Calculated properties

## N substituting for O near the a-Al₂O₃/a-In₃GaZn₂O₈ interface, 2.4 Å deep in a-In₃GaZn₂O₈, measured from interface 1
HISS results
remark: one site in one model; a metastable level in HSE06; the glass itself may hold the carrier; includes a wider rearrangement of the stack; its depth differs with its charge; the same calculation in HSE06 missed its lab check
(+5/+4) charge transition level above the VBM of amorphous In₃GaZn₂O₈: 2.47 eV

## gas-phase oxidative addition Ir(hfac)(CO) + CH₃CH₂I → Ir(C₂H₅)(hfac)I(CO), hfac: hexafluoroacetylacetonate
r2SCAN-D4//ωB97X-D3(BJ) results
remark: the same calculation in ωB97M-V missed its lab check on transition metals' reaction enthalpies
enthalpy of reaction at 298 K: -248.2 kJ/mol